First-principles data

[PET-OMat-S (machine-learned potential)] Ti3Rh2NiGaAl2 (Amm2), neutral N interstitial, 27-atom cell, from the pure elements: formation energy E_f = -0.40 eV
[PET-OMat-S (machine-learned potential)] tetragonal Sc₄FeRh₃ (I4/mmm), neutral missing iron atom, 32-atom host supercell, chemical potentials taken from the elemental phases: formation energy E_f = 0.17 eV
[OFR2] monoclinic Hf₃Pd₄Ge₂Si₂ (C2/m), neutral oxygen interstitial, 33-atom host supercell, chemical potentials taken from the elemental phases (remark: doubtful: it includes the strain energy of another functional's geometry): formation energy E_f = -2.44 eV
[PBEsol] hexagonal Sc₂AsTe (P6₃/mmc), neutral missing scandium atom, 32-atom host supercell, chemical potentials taken from the elemental phases: formation energy E_f = 2.88 eV
[PET-OMAD-S (machine-learned potential)] trigonal TiNbAlC (P3̄m1), neutral titanium self-interstitial, 32-atom host supercell, chemical potentials taken from the elemental phases: formation energy E_f = 2.81 eV
[r²SCAN] tetragonal ZrPd₉Sb₂ (P4/mmm), neutral missing palladium atom (site 1 of 4), 24-atom host supercell, chemical potentials taken from the elemental phases: formation energy E_f = 2.07 eV
[N12] rhombohedral Zn₂BiSbO₆ (R3̄), neutral missing zinc atom, 40-atom host supercell, chemical potentials taken from the elemental phases: formation energy E_f = 4.56 eV
[SevenNet-l3i5 (machine-learned potential)] rhombohedral BaSrSe₂O₆ (R3̄), neutral selenium self-interstitial, 30-atom host supercell, chemical potentials taken from the elemental phases: formation energy E_f = 1.80 eV